Rb2NpPuBr8 [P-1] was studied in HSE, where its calculated band gap equals 2.65 eV.
Within r²SCAN, LaRh2Ga2 [P4/nmm] is found to have a plasma frequency ωp of 3.76 eV, a √⟨v_F²⟩ of 4.71 ×10⁵ m/s, a ρλ of 17.1 ×10⁻¹⁶ Ω m², a ħω_p,min of 2.74 eV, a max. plasma freq. of 4.18 eV and a resistivity × MFP along the best axis of 13.9 ×10⁻¹⁶ Ω m².